Calculated properties

triclinic Ta3HfIn3Ba5O18 (P-1)
functional: G₀W₀@r2SCAN (with r2SCAN's spin-orbit coupling added)
theoretical E_g^dir (G0W0+SOC): 4.80 eV
theoretical offset of the smallest direct gap above the band gap in G0W0 with SOC: 0.17 eV

Ba3PO4N (P21/c), (100) surface
functional: HSE06, as a correction to r2SCAN
HSE06 ionization potential of the most stable surface: 3.39 eV
EA (HSE06): -1.24 eV

Ag16PdTa14WO48 (R-3)
functional: r2SCANh
crystal density: 9.23 g/cm^3
energy above the convex hull of competing phases: 18 meV per atom

rhombohedral SnIn4Se2S6 (R3m), Ag_i
functional: r2SCAN+rVV10
excess volume of the cell with one added Ag atom over the pristine cell: 18.3 Å^3
Δμ_tot of the cell upon incorporation of a single Ag atom: 0.00 Bohr magnetons

rhombohedral zinc aluminum oxide Zn3Al3O8 (R-3m), (02-21) slab
functional: r2SCAN
surface energy γ: 1.6 J/m²

tetragonal Pr8O7Br8 (P-4m2)
functional: r2SCAN+rVV10
volume per atom: 21 Å^3/atom

cubic scandium hafnium carbide ScHf3C4 (Pm-3m)
functional: r2SCAN
shear modulus: 161 GPa
E: 389 GPa

tetragonal magnesium indium gallium telluride Mg4InGa7Te16 (P-4)
functional: HSE06
theoretical E_gap with SO coupling: 1.98 eV

LuZnAsO (R-3m)
functional: HSE06
theoretical lowest direct bandgap: 1.23 eV
theoretical E_gap with SO coupling: 1.04 eV

monoclinic magnesium platinum vanadium oxide Mg5PtV12O36 (C2/m)
functional: r2SCAN
ΔH_f: -2.5 eV per atom

hexagonal tungsten ruthenium platinum carbide W9Ru2PtC8 (P-6m2)
functional: r2SCAN
bulk modulus B_0: 363 GPa

triclinic Al3Mg5CaNa3P8 (P1)
functional: r2SCAN
bulk modulus B_0: 52 GPa

triclinic barium iridium oxide BaIrO4 (P-1)
functional: r2SCAN
bulk modulus B_0: 66 GPa

orthorhombic Lu-Ni compound LuNi (Cmcm)
functional: r2SCAN
square root of the Fermi-surface average of v_F²: 5.00 10⁵ m/s
intraband plasma frequency for a-axis polarisation: 4.74 eV
Drude plasma frequency for E ∥ b: 3.59 eV
plasma frequency ω_p along c: 5.53 eV

cubic calcium beryllium oxide Ca12Be17O29 (F-43m)
functional: r2SCAN
ΔH_f: -2.6 eV per atom

tetragonal magnesium tantalum oxide MgTa2O6 (P42/mnm)
functional: HSE06 (on a learned potential's structures, which DFT didn't relax again where its forces were small, with any size correction from that potential's own relaxations, and in HSE06's lattice)
HSE06 migration barrier of interstitial Cu along the lowest-energy path: 0.48 eV

PbGe51 (R3)
functional: r2SCANh
crystal density: 5.45 g/cm^3
energy above the convex hull of competing phases: 116 meV per atom

orthorhombic BeSiAs2 (Pna21)
functional: r2SCANh
theoretical energy band gap: 1.7 eV

PaPdGa4Sn (P4/mmm)
functional: r2SCAN
volume per atom: 19 Å^3/atom

cubic scandium tantalum nitride ScTa3N6 (Ia-3)
functional: r2SCAN
ΔH_f: -1.5 eV per atom

Sc2GeSe4 (Fd-3m), no spin
functional: r2SCAN+rVV10
ΔH_f: -1.4 eV per atom

Rb2Cu2TeS (Pmmn)
functional: HSE06
theoretical lowest direct bandgap: 2.55 eV

tetragonal CdBaSiTe4 (P4/nbm)
functional: HSE06
theoretical energy band gap: 1.7 eV

rhombohedral ytterbium zirconium nitride Yb4ZrN4 (R-3m), H_i
functional: r2SCAN
binding energy (BE) of one additional H atom: 0.98 eV
excess volume of the cell with one added H atom over the pristine cell: -5.8 Å^3
Δμ_tot of the cell upon incorporation of a single H atom: 0.02 Bohr magnetons

tetragonal Ca-Ni-Sn compound CaNi4Sn2 (I4/mcm)
functional: r2SCAN
total magnetic moment per atom: 0.0 μ_B/atom

monoclinic HfI2Cl2 (P2/c)
functional: r2SCAN+rVV10
ΔH_f: -1.6 eV per atom

trigonal zirconium cadmium boride Zr2CdB3 (P-3m1)
functional: r2SCAN
total magnetic moment per atom: 0.0 μ_B/atom

Mn8VSi15O40 (P-1)
functional: r2SCAN+U
ΔH_f: -2.8 eV per atom

orthorhombic CsB2C4N (Amm2), (1 0 0) slab
functional: r2SCAN+rVV10
remark: may be polar
surface energy γ: 0.6 J/m²

orthorhombic actinium aluminum phosphide Ac2AlP3 (Pnma)
functional: r2SCAN
shear modulus: 43 GPa
E: 107 GPa

monoclinic bismuth gallium oxide Bi5Ga2O12 (C2/m)
functional: r2SCAN
theoretical energy band gap: 0.0 eV

YBi3O6 (R3c)
functional: HSE06
theoretical energy band gap: 3.6 eV